Computed values

A-La₂O₃, complex formed by the oxygen vacancy and the oxygen vacancy, charge +1, spin 1/2, on the O site with 6 La at a mean 2.73 Å and the O site with 4 La at a mean 2.39 Å, about Cs symmetry, nucleus: La with 6 O at 2.33 to 2.74 Å, 6.69 Å from the atom with the most spin
functional: PBEsol on HSE06 geometries
remark: hardly checked against measurements for such a metal; the orbital term is left out, and may be large; the isotropic part lacks core polarization
isotropic ¹³⁹La hyperfine coupling a: 40.4 MHz
axial ¹³⁹La hyperfine coupling b (A∥ = a + 2b): 11.3 MHz